formula, symmetry, theory, PDOS(EF) of chromium 3d orbitals per eV per atom of Cr, PDOS(EF) of platinum 5d orbitals per eV per atom of Pt, PDOS(EF) of copper 3d orbitals per eV per atom of Cu
tetragonal CrPt2Cu, #139, r2SCAN, 0.59, 0.26, 0.12